[HSE06+D3(BJ)] C24H16S2 (P21): calculated smallest direct gap = 2.408 eV
[HSE06+D3] Al2MgGeO6 (P-3m1), under biaxial strain of -0.8% in the (0001) plane: calculated smallest direct gap = 1.903 eV, energy relative to the unstrained cell = 1.991 meV/atom, mean in-plane stress, positive in tension = -3.652 GPa